Simulation summary

CoGa3Zr8 (space group P422)
functional: MACE-MPA-0 (machine-learned potential)
enthalpy of formation: -0.40 eV/atom

Hf3TiS2Se6 (space group C2/m), sheet, 1 layer
functional: rVV10
E_vac − E_VBM: 5.64 eV

GaNbTiC (space group P-3m1), neutral C vacancy defect (VC) (next to 6 Nb), 32 atoms per supercell
functional: r2SCAN
average outward movement of the atoms coordinating the defect site: 0.001 Å
max. displacement of host atoms: 0.032 Å

L12 zirconium trialuminide, (111) facet, d_slab = 7.1 Å
functional: r2SCAN
calculated E_gap: 0.00 eV
expt.: bulk ZrAl3 (tetragonal, I4/mmm): band gap = 0 eV (a metal, no gap)